At the HSE06 hybrid DFT level, ZnSc2SeS3 (space group Cm) shows a computed band gap of 3.22 eV.
At the r²SCAN+rVV10 level, K2MnCl4Br2 (space group I4/mmm) (-1.2% (001) biaxial strain) shows a computed band gap of 0.81 eV.